- tetragonal LaNiRuGe2 (space group I-4m2, #119), (100) surface plane, 8.1 Å thin film: HSE06 theoretical Eg 0.00 eV
- WN (space group Pm-3m), C substituting for N, 1 in 12: HSE12 DOS within ~0.4 eV of EF 0.198 states/eV per atom
- tetragonal Hf2PdH2 (space group I4/mmm, #139), Vac_Pd^0, cell size N_atoms = 25: r2SCAN+D3(BJ)+SOC DOS within ~0.4 eV of EF 0.546 states/eV per atom
- monoclinic CuIrRu8Ni6 (space group C2/m, #12): HSE12 theoretical Eg 0.00 eV
- monoclinic Sc2Br2Cl (space group C2/m, #12), Li_i^0, cell size N_atoms = 30: rVV10 (remark: doubtful: the moment doesn't fit the electron count, so bands are partly filled on this k-mesh) net spin magnetic moment per cell 0.610 Bohr magnetons, largest local spin magnetic moment μ_spin 0.055 Bohr magnetons
- orthorhombic Sr2AuZn3 (space group Fmmm, #69), Sr_i^0, cell size N_atoms = 36: r²SCAN DOS within ~0.4 eV of EF 0.593 states/eV per atom
- trigonal AuCu5Sn3Bi3 (space group P3m1, #156), Vac_Cu^0 (site 4 of 5), 36-atom cell, μi = μi(pure element): HSE06 (remark: doubtful: it includes the strain energy of another functional's geometry) formation enthalpy 0.46 eV
- tetragonal MgAl2GeN4 (space group I-42m, #121): PBEsol (remark: doubtful) hole effective mass (harmonic mean over directions) 0.704 m₀